formula, symmetry, theory, result
Ba2PdNbO6, Fm-3m, r2SCAN meta-GGA, average QTAIM charge of Ba 1.60 e; average QTAIM charge of Pd 1.30 e; average QTAIM charge of Nb 2.76 e; average QTAIM charge of O -1.21 e
InAuSr, "Pnma, orthorhombic", r2SCAN meta-GGA, average QTAIM charge of Sr 1.38 e; average QTAIM charge of Au -1.39 e; average QTAIM charge of In 0.01 e
TiCaTlCl₆, "C2/c, monoclinic", r2SCAN+U+rVV10, average QTAIM charge of Tl 0.80 e; average QTAIM charge of Ca 1.60 e; average QTAIM charge of Ti 1.94 e; average QTAIM charge of Cl -0.72 e
Pd₆FeSc, "Fm3̄m, cubic", r2SCAN meta-GGA, average QTAIM charge of Sc 1.65 e; average QTAIM charge of Fe 0.85 e; average QTAIM charge of Pd -0.42 e
PbKB₅O₉, "P2₁/c, monoclinic", r2SCAN meta-GGA, average QTAIM charge of K 0.88 e; average QTAIM charge of Pb 1.50 e; average QTAIM charge of B 2.43 e; average QTAIM charge of O -1.61 e
Rh₇Mg₄As₆, "Im3̄m, cubic", r2SCAN meta-GGA, average QTAIM charge of Mg 1.65 e; average QTAIM charge of Rh -0.58 e; average QTAIM charge of As -0.43 e
ScBi₃Ba₄O₁₂, "Im3̄m, cubic", r2SCAN meta-GGA, average QTAIM charge of Ba 1.60 e; average QTAIM charge of Bi 2.36 e; average QTAIM charge of Sc 2.10 e; average QTAIM charge of O -1.30 e
Ga₃CoSc₃, "C2/m, monoclinic", r2SCAN meta-GGA, average QTAIM charge of Sc 1.53 e; average QTAIM charge of Co -0.86 e; average QTAIM charge of Ga -1.24 e
C₁₃H₉FN₄O₄, "P1̄, triclinic", r2SCAN+rVV10, average QTAIM charge of C 0.18 e; average QTAIM charge of H 0.16 e; average QTAIM charge of O -0.51 e; average QTAIM charge of N -0.25 e; average QTAIM charge of F -0.69 e
NpRb₂Cs₃S₆, "C2/m, monoclinic", r2SCAN+rVV10, average QTAIM charge of Cs 0.79 e; average QTAIM charge of Rb 0.80 e; average QTAIM charge of Np 2.03 e; average QTAIM charge of S -1.00 e
SnAg₃Mg, "Cmcm, orthorhombic", r2SCAN meta-GGA, average QTAIM charge of Mg 1.58 e; average QTAIM charge of Ag -0.37 e; average QTAIM charge of Sn -0.46 e
Rh₅Sc₂GeSi₂, "P4/mbm, tetragonal", r2SCAN meta-GGA, average QTAIM charge of Sc 1.68 e; average QTAIM charge of Rh -0.96 e; average QTAIM charge of Ge 0.14 e; average QTAIM charge of Si 0.65 e
C₂₀H₂₂F₆S₂Sb, "P1̄, triclinic", r2SCAN+rVV10, average QTAIM charge of C -0.03 e; average QTAIM charge of Sb 3.39 e; average QTAIM charge of H 0.04 e; average QTAIM charge of S 0.37 e; average QTAIM charge of F -0.73 e
GaSc₈C₄, "I4/m, tetragonal", r2SCAN meta-GGA, average QTAIM charge of Sc 1.46 e; average QTAIM charge of Ga -2.02 e; average QTAIM charge of C -2.41 e
ZrGa₃Cl₇, "Cm, monoclinic", r2SCAN+rVV10, average QTAIM charge of Ga 0.76 e; average QTAIM charge of Zr 2.43 e; average QTAIM charge of Cl -0.67 e
Ca2GeTe4, Pnma, r2SCAN+rVV10, average QTAIM charge of Ca 1.47 e; average QTAIM charge of Ge 0.51 e; average QTAIM charge of Te -0.86 e
CrFeLaCaO₆, "Pc, monoclinic", r2SCAN+U, average QTAIM charge of Ca 1.61 e; average QTAIM charge of La 2.16 e; average QTAIM charge of Fe 1.92 e; average QTAIM charge of Cr 2.07 e; average QTAIM charge of O -1.29 e
C₄H₂₄Cl₇LuN₄, "Pba2, orthorhombic", r2SCAN+rVV10, average QTAIM charge of N -1.13 e; average QTAIM charge of H 0.28 e; average QTAIM charge of Lu 2.12 e; average QTAIM charge of C 0.26 e; average QTAIM charge of Cl -0.76 e
CeCa₆Te₈, "Fm3̄m, cubic", r2SCAN+rVV10, average QTAIM charge of Ca 1.47 e; average QTAIM charge of Ce 1.71 e; average QTAIM charge of Te -1.32 e
Eu2Mg17, P63/mmc, r2SCAN meta-GGA, average QTAIM charge of Eu 1.12 e
GaKBr₃, "P2₁/m, monoclinic", r2SCAN+rVV10, average QTAIM charge of K 0.85 e; average QTAIM charge of Ga 0.99 e; average QTAIM charge of Br -0.61 e
PtNi₈V₂, "C2/m, monoclinic", r2SCAN meta-GGA, average QTAIM charge of V 1.20 e; average QTAIM charge of Ni -0.17 e; average QTAIM charge of Pt -1.01 e
RaCa2Y6O12, P-6, r2SCAN meta-GGA, average QTAIM charge of Ra 1.56 e; average QTAIM charge of Ca 1.58 e; average QTAIM charge of Y 2.18 e; average QTAIM charge of O -1.49 e
GaZnMg₆, "I4/mmm, tetragonal", r2SCAN meta-GGA, average QTAIM charge of Mg 0.62 e; average QTAIM charge of Zn -1.63 e; average QTAIM charge of Ga -2.09 e
Ga₂Cu, "Fm3̄m, cubic", r2SCAN meta-GGA, average QTAIM charge of Cu -0.49 e; average QTAIM charge of Ga 0.25 e
ZnAg₂Br₄, "I4̄2m, tetragonal", r2SCAN+rVV10, average QTAIM charge of Ag 0.48 e; average QTAIM charge of Zn 1.02 e; average QTAIM charge of Br -0.50 e
Cu₂Pt₉Nb, "P4/mmm, tetragonal", r2SCAN meta-GGA, average QTAIM charge of Nb 1.75 e; average QTAIM charge of Pt -0.30 e; average QTAIM charge of Cu 0.47 e
C₂₂H₁₀Cl₄N₂, "P1̄, triclinic", r2SCAN+rVV10, average QTAIM charge of C 0.11 e; average QTAIM charge of H 0.07 e; average QTAIM charge of N -1.23 e; average QTAIM charge of Cl -0.16 e
PuMgCsSe₃, "Cmcm, orthorhombic", r2SCAN+rVV10, average QTAIM charge of Cs 0.81 e; average QTAIM charge of Mg 1.63 e; average QTAIM charge of Pu 1.73 e; average QTAIM charge of Se -1.39 e
Cu₃PtLa₄, "Pmm2, orthorhombic", r2SCAN meta-GGA, average QTAIM charge of La 1.25 e; average QTAIM charge of Pt -1.74 e; average QTAIM charge of Cu -1.08 e
GaY₄Te₃, "P2/c, monoclinic", r2SCAN+rVV10, average QTAIM charge of Y 1.66 e; average QTAIM charge of Ga -2.22 e; average QTAIM charge of Te -1.48 e
La2C2F, C2/c, r2SCAN meta-GGA, average QTAIM charge of La 1.68 e; average QTAIM charge of C -1.24 e; average QTAIM charge of F -0.89 e